Compound  Theory  Shortest Ti-Ti contact [Å]
hcp Ti (10-12)[1-210] symmetric tilt boundary  DFT (r2SCAN)  2.76